Computed values

- (010) BiSc5 surface in Cmmm, t_film = 20.9 Å: HISS (remark: doubtful: it includes the strain energy of another functional's geometry) surface energy 1.49 J/m2
- (001) Ni5Ru surface in Pmmn, t_film = 10.0 Å: r2SCAN meta-GGA mean distance to the nearest neighbour 2.418 Å, distance between the film's outermost nuclei 8.723 Å, shortest distance between two atoms 2.332 Å
- Ag2F7K3 in Ccce: r2SCAN meta-GGA density of states within about 0.4 eV of the Fermi level 0.254 states/eV per atom
- AsLa4S2Sn in P2/m, P on the As site, 1-in-4 replacement: N12 (remark: doubtful: it includes the strain energy of another functional's geometry) substitution energy -0.06 eV
- CoCrV2 in P4/mmm: DFT (PBEsol) transverse speed of sound in a polycrystal 3.256 km/s, elastic Debye temperature 479.9 K
- CaNa3S4Y in P-43m: B3LYP calculated band gap 4.47 eV
- Ni5Pt3 in Cmmm, Co on the Pt site (next to 8 Ni and 4 Pt), 1-in-12 replacement: N12 density of states within about 0.4 eV of the Fermi level 1.542 states/eV per atom, spin polarisation near the Fermi level -42.79 %, net spin moment of the cell 17.18 μB, largest spin moment on one atom 1.832 μB
- Al2GaIn3P6 in Cm: HSE06 hybrid DFT formation energy -0.48 eV/atom
- Mn3Si4V9 in Pm-3m: MACE-MPA-0 (machine-learned potential) bulk modulus 184 GPa
- AgCr4MnSe8 in I-4m2, S on the Se site (next to 3 Cr and 1 Mn), 1-in-16 replacement: DFT (PBEsol) substitution energy -0.30 eV
- AgGaHg2S3Se in Cm: PET-OMat-S (machine-learned potential) shear modulus (Hill average) 17.29 GPa, Young's modulus (Hill average) 46.57 GPa, highest zone-centre vibration of the computed cell 304.6 cm⁻¹, energy of mixing from AgHg2GaSe4 and AgHg2GaS4 in the I-42m structure 2.730 meV/atom, Poisson's ratio (Hill average) 0.347, longitudinal speed of sound in a polycrystal 3.456 km/s
- (100) Ag8Au surface in I4/mmm, t_film = 4.3 Å: r2SCAN meta-GGA mean distance to the nearest neighbour 2.810 Å, distance between the film's outermost nuclei 2.779 Å, shortest distance between two atoms 2.776 Å
- (11-20) AuGaS2 surface in R-3m, t_film = 5.4 Å: HSE06 hybrid DFT (remark: doubtful: the cell's symmetry or starting geometry may have kept it from a lower structure) calculated smallest direct gap 2.362 eV
- O6ScTaZr in P42nm, neutral Zr antisite on the Ta site, 36 atoms/cell: r2SCAN meta-GGA mean outward shift of the defect site's first shell of neighbours 0.091 Å, largest shift of a host atom 0.111 Å
- AuInLa in Pnma: HSE06 hybrid DFT calculated band gap 0.00 eV
- Mg4IrRhGe2 in P-6m2: EV93 (remark: doubtful) density of states within about 0.4 eV of the Fermi level 0.269 states/eV per atom